Calculated properties

Crystal & Case & Functional & Remark & Core-electron binding energy shift ΔCEBE of Zn 2p from the Zn mean in the defect-free film [eV] \\
\hline
amorphous oxide of In and Zn in the atomic ratio 1:5 & Zn atom (neighbours O at 1.98, 1.98 and 2.05 Å; H at 1.74 Å; nearest metal Zn at 2.89 Å; 1.74 Å from the defect) at an O vacancy holding one H (charge -1; as H on metal; the missing O was bonded to 1 In and 3 Zn; nearest metals Zn at 1.9 Å, Zn at 2.0 Å, Zn at 2.1 Å, In at 2.6 Å and Zn at 3.1 Å) & r²SCAN ΔSCF & not checked against measurements; a learned potential made the glass; metals trap two of the electrons, and in HSE06 such forms are almost never as stable as charge +1; without the cell's charged background, about 0.2 eV higher per unit of positive charge & 0.36 \\
amorphous Ga-Zn oxide (Ga:Zn = 1:1) & Zn atom (neighbours O at 1.93, 2.04, 2.13 and 2.45 Å; H at 1.68 Å; nearest metal Ga at 2.86 Å; 1.68 Å from the defect) at interstitial H (charge -1; as H on metal; nearest metals Zn at 1.7 Å, Ga at 1.8 Å, Zn at 3.1 Å, Zn at 3.2 Å and Ga at 3.2 Å) & r²SCAN ΔSCF & not checked against measurements; a learned potential made the glass; usually not the lowest form at this charge; without the cell's charged background, about 0.2 eV higher per unit of positive charge & -0.47 \\